DFT results

Within r²SCAN, chalcopyrite CdSnAs2 is found to have a formation energy of -0.21 eV/atom. Measurements on CdSnAs2 (I-42d) find a formation enthalpy of -60.7 kJ/mol.
Within PBEsol, the (11-20) surface of Y2ScGaN4 (space group R3m) (6.6 Å film) is found to have an electron affinity of 2.06 eV.
The (0001) surface of lonsdaleite (C) (8.3 Å film, hydrogen-capped) was studied in HSE06@PBE, where its ionization energy equals 3.93 eV.
Within PET-OMAD-S (machine-learned potential), Al(Ga)^0 in GaAl3P2Sb2 (space group P-4m2, no. 115) (32-atom cell, from the pure elements) is found to have a formation energy of 0.02 eV.
Within PBE0, InScGaAlO6 (space group R3, no. 146) is found to have a calculated band gap of 5.79 eV.
Mg2SiGeN4 (space group Pc, no. 7) was studied in PBE, where its density equals 3.705 g/cm³, its mean distance to the nearest neighbour equals 1.859 Å, its lattice constant a equals 5.137 Å, its lattice constant b equals 5.440 Å, its lattice constant c equals 8.342 Å and its β of the conventional cell equals 127.9 °.
Within r²SCAN, the (11-20) surface of InGaAs2 (space group P3m1, no. 156) (10.4 Å film) is found to have a surface energy of 0.49 J/m2.
cubic perovskite KZnF3 was studied in PBE, where its mean electron effective mass equals 0.43 m_e.